Calculated properties

At the PET-OMat-S+D3(BJ) (machine-learned potential) level, ordered Na2.5Li0.5Sb in P4/mmm, #123 (remark: doubtful: the cell and its end members may not have kept one structure) shows an excess enthalpy over a mechanical mixture of Fm-3m Li3Sb and Fm-3m Na3Sb of 65.85 meV per atom.